Simulation summary

According to r2SCAN+SOC, CuScSe₂ (I4̄2d) has an energy of formation of -1.1 eV/atom. According to DFT-r2SCAN, HfV₃C₄ (Pm3̄m) has an energy of formation of -0.6 eV/atom. According to MACE-MPA-0 (machine-learned potential), Sc₆InAgZn₄ (I4/mmm) has an energy of formation of -0.4 eV/atom. According to r2SCAN+SOC, MgLi₂SnSe₃Te (Cm) has an energy of formation of -1.0 eV/atom.